Compound, Space group, Functional, Result
Cd3SbBr2Cl, Pm, HSE, mean distance from Cl to its 2 nearest neighbours 2.510 Å
monoclinic K3BrCl2F6, "C2/m, No. 12", GGA-PBEsol, mean distance from Cl to its 2 nearest neighbours 1.871 Å; mean distance from Br to its 2 nearest neighbours 1.975 Å
orthorhombic La2Br4ICl, "Amm2, No. 38", GGA-PBEsol, mean distance from Cl to its 2 nearest neighbours 2.787 Å
triclinic RbHgBiBr3Cl3, "P1, No. 1", r²SCAN, mean distance from Cl to its 2 nearest neighbours 2.785 Å